First-principles data

Formula; Space group; Case; Functional; Average volume per atom [Å³/atom]
Si3Nb4N7; R-3m; at 6 GPa; PET-OMat-S (machine-learned potential); 9.9
TiSn3SSe7; P3m1; under 4 GPa; rVV10; 23.4
Li2CdSiSe3Te; Cm; under 0.5 GPa; PBEsol; 24.5
Pb2AlBiO6; I4/m; -; SevenNet-0 (machine-learned potential); 13.2